First-principles data

Q: What does r2SCAN give for orthorhombic SrAlH5 [Pbcm, No. 57]?
A: The mass of H2 liberated in step 1 per unit mass of starting material is 1.26 %.

Q: What does r2SCAN give for tetragonal Na2NiH5 [P4/nmm, No. 129]?
A: The mass of H2 liberated in step 1 per unit mass of starting material is 2.76 %.

Q: What does r2SCAN give for CeNiBiH2 [P63/mmc]?
A: The mass of H2 liberated in step 1 per unit mass of starting material is 0.49 %.